Simulation summary

CePdGa6 in P4/mmm, neutral cerium-on-gallium antisite (Ce_Ga) (next to 5 Ga), 32-atom supercell by GGA-PBEsol (remark: doubtful) -> density of electronic states g(E) within roughly 0.4 eV on either side of the Fermi level 1.516 states/eV per atom, near-EF spin polarization 45.29 %
Sc8ZrN6 in R-3 by OFR2 -> density of electronic states g(E) within roughly 0.4 eV on either side of the Fermi level 0.365 states/eV per atom
LaYAg2 in Fm-3m, lithium incorporated on the silver sublattice (Li_Ag), sublattice concentration 1/16 by GGA-PBEsol -> density of electronic states g(E) within roughly 0.4 eV on either side of the Fermi level 1.001 states/eV per atom
MoSi7C8 in I-4m2 by LDA -> density of electronic states g(E) within roughly 0.4 eV on either side of the Fermi level 0.266 states/eV per atom, highest spin magnetic moment among all atomic sites 0.000 μB